First-principles data

Crystal & Space group & Method & Result & measured \\
\hline
Ti4InAlC2 & P-6m2 & r2SCAN & average Bader volume of Ti 10.1 Å^3; average Bader volume of In 25.4 Å^3; average Bader volume of Al 22.9 Å^3; average Bader volume of C 13.3 Å^3 & - \\
tetragonal NaGaS$_2$ & No. 122 & r²SCAN shifted to the HSE06 gap & index of refraction at 589 nm for light polarized perpendicular to the c-axis 2.20; index of refraction along c at a wavelength of 589 nm 2.14 & - \\
monoclinic K$_2$YUSe$_4$ & No. 10 & r²SCAN+rVV10 & net spin moment 0.00 μB per atom & - \\
monoclinic TlPu$_2$F$_8$ & No. 12 & HSE06 & computed minimum direct band gap 0.37 eV & - \\
tetragonal Rh$_3$InAl$_2$ & No. 123 & r2SCAN & ε$_2$^inter(0.5 eV) 21; ε$_2$^inter(0.75 eV) 23; ε$_2$^inter(1 eV) 24; ε$_2$^inter(1.25 eV) 22; ε$_2$^inter(1.5 eV) 18; ε$_2$^inter(2 eV) 16 & - \\
hexagonal CaRh$_3$SnGe & No. 187 & r2SCAN & average QTAIM charge of Ca 1.46 e; average QTAIM charge of Rh -0.69 e; average QTAIM charge of Sn 0.42 e; average QTAIM charge of Ge 0.18 e & - \\
NaSi2O4(OH)·H2O & Fdd2 & r2SCAN & energy above the ground-state hull 0.0 meV/atom; cohesive energy 5.05 eV per atom; crystal density 2.29 g/cc & density 2.264 g/cm³ (grumantite, from X-ray cell) \\
monoclinic CmI$_2$Br & No. 12 & HSE06 & computed minimum direct band gap 3.86 eV; computed E$_g$ (with SOC) 3.44 eV & - \\